* spinel ZnIn2O4, +1% biaxial strain in the (001) plane: HSE06@PBE theoretical minimum direct band gap 2.579 eV
* As3 B5 N2 [Imm2, No. 44]: r²SCAN theoretical minimum direct band gap 0.299 eV